Computed values

When TlGaBi2 (P4/mmm) (+0.8% uniaxial strain along [100]) is calculated with LAK, the theoretical energy band gap is 0.00 eV.
We ran DFT (r2SCAN) on ordered AuGa0.5Al0.5O2 (P-3m1) (on the lattice of In2GaAlO4) (remark: doubtful: so small a gap may close between the k-points) and found that its theoretical energy band gap is 0.02 eV.
We ran r2SCAN+D3(BJ) on In2BiLaO6 (P-3m1) and found that its theoretical energy band gap is 1.85 eV.
We ran hybrid DFT (HSE06) on a 2D sheet of MoSSe and found that its theoretical energy band gap is 2.25 eV.
When InTl2LiF6 (Fm-3m) (+2% uniaxial strain along [001], other dimensions held) is calculated with DFT-PBEsol, the theoretical energy band gap is 3.98 eV.
When Li2TiO3 (lithium metatitanate) (C2/c) (on the lattice of Li2ZrO3) is calculated with DFT-PBEsol, the theoretical energy band gap is 2.19 eV.
When Zr2LaKO6 (I-42m) is calculated with hybrid DFT (HSE06), the theoretical energy band gap is 5.26 eV.
We ran DFT (LDA) on a 2D sheet of WNbS4 (+2% biaxial strain in its plane) and found that its theoretical energy band gap is 0.00 eV.
We ran WC on ordered Hf0.2Ti0.8Se2 (P-3m1) (at 4.5 GPa) and found that its theoretical energy band gap is 0.00 eV.
We ran HSE06@PBE on ordered Sn0.5Ge0.5Se0.5Te0.5 (R3m) (+3.38% shear strain between [0001] and [1-100]) and found that its theoretical energy band gap is 0.55 eV.
When Re3C (Cmcm) is calculated with DFT-PBEsol, the theoretical energy band gap is 0.00 eV.
When NbPbBa2O6 (P4/mmm) is calculated with DFT-PBEsol, the theoretical energy band gap is 0.00 eV.